## SiO2/4H-SiC stack with (0001) and (000-1) interfaces (model 4), C atom (bonded to 1 C at 1.64 Å and 3 Si at 1.91 to 1.94 Å; 1.5 Å from the defect's centre; 1.3 Å into the 4H-SiC from the interface at the Si face (0001) of 4H-SiC) at a regular C-C bond with added NH (charge 0; 0.1 Å into the 4H-SiC from the interface at the Si face (0001) of 4H-SiC) in a stack
HSE06 results
remark: one small model of the interface; a bond of the stack has broken; the named bond stays whole, and another breaks
intrinsic-atomic-orbital (IAO) charge of C (ground state): -0.80 e